Calculated properties

ordered Mg₀.₇₅Zn₀.₂₅O (Pmmm, No. 47) was studied in PBEsol, where its lattice constant a equals 2.993 Å, its length of lattice vector b equals 4.224 Å, its cell parameter along the c axis equals 5.973 Å, its mass density equals 4.448 g/cm3, its mean NN distance equals 2.104 Å and its minimum distance from O to its nearest neighbors equals 2.091 Å.
WRuO₅ (Amm2, No. 38) was studied in PBEsol+DMFT, where its calculated bandgap energy equals 0.00 eV.
Al₂InLaO₆ (R32, No. 155) was studied in PBEsol (remark: without LO-TO splitting), where its top zone-centre optical mode equals 745 1/cm.
Ag₇Ge (Fm-3m, No. 225) (+1% biaxial strain in the (001) plane) was studied in GFN1-xTB (tight binding), where its volume equals 18.7 Å^3/atom.
SnIn₂Ni₆Sb (P-6m2, No. 187) was studied in PET-OMat-S (machine-learned potential), where its volume equals 15.8 Å^3/atom.
Within r2SCAN, Sc₅AsBi₄ (Immm, No. 71) (on the lattice of Sc5SbBi4) is found to have a density of states within about 0.2 eV of the Fermi energy of 0.165 states/eV per atom.
SnLi₂GeO₄ (Cm, No. 8) was studied in SevenNet-0 (machine-learned potential), where its shear modulus (VRH average) equals 28.24 GPa, its isotropic Young's modulus in the Voigt–Reuss–Hill (VRH) scheme equals 71.00 GPa, its isotropic Poisson ratio (VRH) equals 0.257, its speed of sound (longitudinal, polycrystalline) equals 4.435 km s⁻¹, its S-wave velocity of the polycrystalline material equals 2.535 km s⁻¹ and its Debye temperature (elastic) equals 359.3 K.
Within PBEsol0, Rb2SBr4 (I4/mmm) (+1.5% shear strain between [100] and [001]) is found to have a calculated bandgap energy of 3.80 eV.